First-principles data

When interstitial C neighboring a substitutional Mg impurity at the Si site (C_i–Mg_Si) in 4H-CSi (4H polytype, charge state -2, point group Cs) is calculated with HSE06 at r²SCAN's lattice, the carbon–carbon bond distance in the defect centre is 1.329 angstrom.
When a substitutional C impurity at the O site neighboring a substitutional C impurity at the O site (C_O–C_O) in c-In2O3 (charge state +2, C2 symmetry) is calculated with RPBE at r²SCAN's lattice, the carbon–carbon bond distance in the defect centre is 1.268 angstrom.